In6La5Sr(100) [Immm, orthorhombic] (8.3 Å thick film) was studied in N12, where its density of states within about 0.2 eV of the Fermi level equals 1.179 states/eV per atom.
Al3ZnNb2(10-10) [P6_3/mmc, hexagonal] (8.9 Å thick film) was studied in optB88-vdW, where its density of states within about 0.2 eV of the Fermi level equals 0.580 states/eV per atom.